Computed values

compound & space group & functional & result \\
\hline
C12H14CuF3O2 & P-1 & r²SCAN+rVV10 & hole effective mass along a direction 6° from [111] 6.3 m_e; effective hole mass along a direction 5° from the a axis 15 m_e; hole effective mass along a direction 7° from [01−1] 24 m_e \\
Zr3PoCl7 & P1 & r²SCAN+rVV10 & effective mass of holes at 15° to the ac-plane normal 37 m_e \\
α-dysprosium(III) sulfide & - & r²SCAN & c-axis hole effective mass 0.45 m_e; hole effective mass along a 0.87 m_e; hole effective mass along b 1.8 m_e \\
Ba4CaCu2Cr4F28 & C2 & r²SCAN+U & hole effective mass along b 44 m_e \\
K4TlBr5 & Immm & r²SCAN+rVV10 & hole effective mass along b 0.32 m_e; hole effective mass along a 12 m_e \\
RbIO3 (rubidium iodate) & Pmn21 & r²SCAN & c-axis hole effective mass 0.62 m_e; hole effective mass along a 0.93 m_e; hole effective mass along b 1.1 m_e \\
YSbO4 & P21/c & r²SCAN & hole effective mass along b 5.0 m_e; hole effective mass along a direction 5° from [101] 5.4 m_e; hole effective mass along a direction 6° from [10−1] 8.0 m_e \\
Gd(C2O4)Cl·3H2O & P21/c & r²SCAN+rVV10 & hole effective mass along b 4.9 m_e; hole effective mass at 12° from the c axis 16 m_e \\
NH4B5O6(OH)4·2H2O & Aea2 & r²SCAN+rVV10 & hole effective mass along a 14 m_e; c-axis hole effective mass 22 m_e; hole effective mass along b 24 m_e \\
CaTeO3 & P21 & r²SCAN & hole eff. mass (17° from bc-plane normal) 4.1 m_e; hole effective mass along b 4.8 m_e; hole effective mass at 17° from the c axis 8.6 m_e \\
RbSmO2 & R-3m & r²SCAN & ab-plane hole mass 2.0 m_e; c-axis hole effective mass 3.9 m_e \\
SrCoN3 & C2/m & r²SCAN & hole effective mass at 5° from the c axis 0.47 m_e; hole eff. mass (5° from bc-plane normal) 5.2 m_e; hole effective mass along b 7.4 m_e \\
ThB12H12 & Cc & r²SCAN & hole effective mass along a 3.9 m_e; hole effective mass along b 5.4 m_e \\
K2FeO3 & C2/c & r²SCAN+U & c-axis hole effective mass 2.0 m_e; hole effective mass along b 4.5 m_e \\
Ba2N2Te & C2/c & r²SCAN+rVV10 & hole effective mass at 14° from the c axis 2.2 m_e; hole effective mass along b 3.6 m_e; hole eff. mass (14° from bc-plane normal) 16 m_e \\
Cs2CaTe2 & Ibam & r²SCAN+rVV10 & hole effective mass along b 0.96 m_e; c-axis hole effective mass 1.1 m_e; hole effective mass along a 3.9 m_e \\
CuMgScTe3 & P21/m & r²SCAN+rVV10 & hole effective mass along b 0.18 m_e; hole eff. mass (16° from bc-plane normal) 2.9 m_e; hole effective mass at 16° from the c axis 4.4 m_e \\
Li2MnFe(BO3)2 & Cc & r²SCAN+U & hole effective mass along a direction 10° from [10−1] 11 m_e; hole effective mass along a direction 26° from [101] 46 m_e \\
LiPbSeI & R3m & r²SCAN+rVV10 & ab-plane hole mass 1.1 m_e; c-axis hole effective mass 0.47 m_e \\
ZrHI3 & Ima2 & r²SCAN+rVV10 & hole effective mass along b 1.2 m_e; c-axis hole effective mass 3.0 m_e; hole effective mass along a 25 m_e \\
Ba3Si4As6 & P21/m & r²SCAN+rVV10 & hole effective mass along b 0.38 m_e; hole effective mass along a direction 8° from [10−1] 0.77 m_e; hole eff. mass (22° from bc-plane normal) 1.1 m_e \\
In2SnS4 & Cmcm & r²SCAN & hole effective mass along a 0.21 m_e; hole effective mass along b 0.73 m_e; c-axis hole effective mass 1.3 m_e \\
AuGaS2 & I-42d & r²SCAN & ab-plane hole mass 1.0 m_e; c-axis hole effective mass 0.32 m_e \\
Cs3RbV2O7 & C2/m & r²SCAN & effective hole mass along a direction 10° from the a axis 7.1 m_e; hole effective mass along b 16 m_e; hole eff. mass (10° from ab-plane normal) 41 m_e \\
C10H9N & P21/c & r²SCAN+rVV10 & hole effective mass along b 3.5 m_e; hole eff. mass (4° from ab-plane normal) 7.3 m_e; effective hole mass along a direction 4° from the a axis 30 m_e \\
CaLaFeWO6 & P1 & r²SCAN+U & effective mass of holes at 21° to the b-axis 1.4 m_e; hole eff. mass (21° from bc-plane normal) 4.8 m_e \\
Sc3(SeO3)4F & P63 & r²SCAN & ab-plane hole mass 14 m_e; c-axis hole effective mass 7.9 m_e \\
Fe-langasite Ba3Fe3TaSi2O14 & - & r²SCAN+U & ab-plane hole mass 5.6 m_e; c-axis hole effective mass 5.0 m_e \\
Cs3Ho2TmSe6 & C2/m & r²SCAN+rVV10 & hole effective mass along b 0.54 m_e; hole effective mass along a 0.54 m_e; out-of-plane hole effective mass (⊥ ab) 4.1 m_e \\
Ra2NpN3 & Cmme & r²SCAN & hole effective mass along b 1.2 m_e; hole effective mass along a 1.4 m_e; c-axis hole effective mass 35 m_e \\
La4NiO8 & Cmmm & r²SCAN+U & hole effective mass along a 3.1 m_e; c-axis hole effective mass 6.7 m_e; hole effective mass along b 7.5 m_e \\
Ba4Au2AsP & P2/m & r²SCAN+rVV10 & hole effective mass along b 3.4 m_e; hole eff. mass (18° from ab-plane normal) 4.6 m_e; effective hole mass along a direction 18° from the a axis 7.2 m_e \\